Simulation summary

Compound; Space group; Theory; V/N [A^3/atom]
TiGa2Al; I4/mmm; DFT-LDA; 15